1. P2Se5 (P21/c): HSE06 with spin-orbit coupling where it matters CBM effective mass 1.77 mₑ
2. HgIn4P4S (R3m): DD-r²SCANH with spin-orbit coupling calculated band gap Eg 1.19 eV
3. KGaTe2 (I-42d): HSE06+D3 total (electronic + ionic) dielectric constant 10.2
4. MgZn2N2 (magnesium zinc nitride) (P-3m1, trigonal): r2SCAN meta-GGA formation enthalpy -0.31 eV/atom
5. Li3Al2CrO6 (lithium aluminum chromium oxide) (C2/m, monoclinic): r²SCAN+U MFP above which phonons contribute half of κL at 300 K from the Boltzmann transport equation with r²SCAN+U 29.6 nm, Γ_4ph/Γ_total of heat-carrying phonons at 300 K (r2SCAN+U, BTE) 10.8 %
6. Na5GdMo4O16 (I41/a): r²SCAN+U (remark: the magnetic order is undecided) maximum local magnetic moment 6.89 μ_B, magnetic polarization J 0.22 T, lowest energy among non-FM spin configurations, referenced to FM 0.0 meV per magnetic atom
7. olivine-type CaYGaO4 (Pnma): r2SCAN meta-GGA r2SCAN full-QHA average linear CTE at 300 K 6.4 ppm/°C, absolute ratio of negative- to positive-Grüneisen mode contributions to thermal expansion at 300 K, calculated with r²SCAN 6 %
8. MgBe2Se3 (magnesium beryllium selenide) (Cmc2_1, orthorhombic): r2SCAN meta-GGA Debye-averaged speed of sound 3.37 km/s, longitudinal sound velocity along the fastest direction 5.63 km/s, speed of the slowest acoustic mode in its slowest direction 2.81 km/s, polycrystalline acoustic impedance 21.2 MRayl, minimum lattice thermal conductivity at 300 K (Cahill model) 0.79 W/m·K
9. YCu6O8Cl (Fm-3m, cubic): r²SCAN, with independent particles optical constant k of the film at 193 nm 0.75, refractive index n of the film at 193 nm 1.88
10. InSiS3 (P-31m, trigonal): HSE06+D3 ν of the strongest IR band at the HSE06 level 537 cm^-1, IR intensity of the strongest mode (HSE06) 971 km/mol per formula unit, total IR intensity per unit volume (HSE06) 18.34 km/mol per Å³, strongest IR line intensity normalized to the sum of all IR intensities, calculated with HSE06 51 %, highest Γ-point phonon frequency without LO–TO splitting (HSE06) 612 cm^-1
11. La-Co-Zn compound La3CoZn (C2/m, monoclinic): r2SCAN meta-GGA line resistivity at 8 nm linewidth and 300 K (square cross-section, r2SCAN with any spin-orbit coupling correction) 185.2 μΩ cm, Drude relaxation time at 300 K (r2SCAN, with any spin-orbit correction) 6.0 fs, ρph(77 K) from Ziman's formula (r2SCAN, with any SOC correction) 39.58 μΩ cm, plasma frequency ωp (r²SCAN, with any spin-orbit correction) 2.14 eV, (1/ρ)(dρ/dT) of the phonon-limited resistivity at 300 K in r2SCAN with any SOC correction 0.340 % per K, ρ_max/ρ_min over directions (r2SCAN, SOC-corrected where applicable) 1.62
12. TaGe2 (tantalum germanide) (P6_222, hexagonal): optB86b-vdW formation enthalpy -0.25 eV/atom
13. Fe13Ir3 (P4/mmm): r2SCAN meta-GGA bulk modulus B 206 GPa
14. TlScS2 (thallium scandium sulfide) (P6_3/mmc, hexagonal): r2SCAN meta-GGA volume 23.2 Å3/atom
15. SrCd2ZnSe4 (I-4): Boltzmann equation in r²SCAN+rVV10 wave-like tunneling fraction of the lattice thermal conductivity at 300 K from the Boltzmann transport equation with r2SCAN 19.31 %, κ_lat anisotropy (most conductive over least conductive direction) at T = 300 K in r2SCAN with a dispersion correction 1.48, vdW-corrected r2SCAN phonon thermal conductivity κph in the direction of poorest heat conduction at 300 K 0.63 W/m·K, r2SCAN+vdW average phonon linewidth-to-frequency ratio at 300 K 4.7 %, Tr(κL)/3 at 300 K from DFT (r2SCAN) and the Boltzmann transport equation 0.83 W/m·K
16. Sb3Te2S2(110) (C2/m, monoclinic): r²SCAN+rVV10 (remark: perhaps lowered by a distortion) surface energy per unit area 0.23 J m⁻²
17. Ti2NbSn (Fm-3m), (111) surface: r2SCAN meta-GGA work function 4.16 eV
18. Cu11V6O26 (P-1), temperature: 300: Boltzmann equation in PET-OMat, on a structure that the potential relaxed and DFT didn't (remark: without scattering by spins) directionally averaged lattice contribution to the thermal conductivity at 300 K (MLFF + BTE) 1.49 W/m·K, κL along the highest-κL direction (BTE, MLIP, 300 K) 1.85 W/m·K, lowest principal lattice thermal conductivity (LTC) at 300 K from a phonon BTE calculation with a machine learning potential (MLP) 1.11 W/m·K, lattice thermal conductivity anisotropy ratio κ_max/κ_min at 300 K (BTE, machine-learned potential) 1.67, direction-averaged LTC in the isotopically pure limit at 300 K (MLP-based phonon BTE) 1.49 W/m·K, κL along a at 300 K (MLIP, BTE) 1.61 W/m·K
19. ZrCuSiAs-type LaZnAsO (P4/nmm, tetragonal): HSE06 hybrid DFT BTE-calculated a-axis lattice thermal conductivity κL at T = 300 K at the HSE06 level 7.82 W/m·K, BTE-calculated LTC along the b axis at 300 K using HSE06 7.82 W/m·K, phonon thermal conductivity along c at 300 K from Boltzmann transport calculations with the HSE06 hybrid functional 3.03 W/m·K, Λ50 at 300 K (phonon BTE, HSE06) 20.5 nm, HSE06-BTE average κ_lat at 300 K with no isotope scattering 6.27 W/m·K, HSE06-BTE ratio of four-phonon to total scattering for heat-conducting modes at T = 300 K 6.9 %
20. AlGeP (P3m1), (11-20) surface: r2SCAN meta-GGA ionization potential 5.21 eV
21. MgZn3Te4 (I-42m): HSE06 hybrid DFT volume 30.2 Å3/atom
22. Co2CuGe2 (P-6m2), (10-11) surface: r2SCAN meta-GGA surface energy per unit area 0.80 J m⁻²
23. Li-Ti-Pt compound LiTiPt2 (I4/mmm, tetragonal): r2SCAN meta-GGA bulk modulus B 179 GPa
24. GaAlN2 (Pmc21): r2SCAN meta-GGA calculated Kane energy at the minimum direct band gap 8.27 eV